Simulation summary

According to DD-PBE0 on HSE06 geometries, La_Hf-W_Hf in monoclinic HfO2 (charge +2, spin 1/2, about C1 symmetry, nucleus: W with 7 O at 1.83 to 2.23 Å, part of the defect, 4.6 Å from the atom with the most spin) has an atomic spin population (Voronoi partitioning) of 0.000 electrons.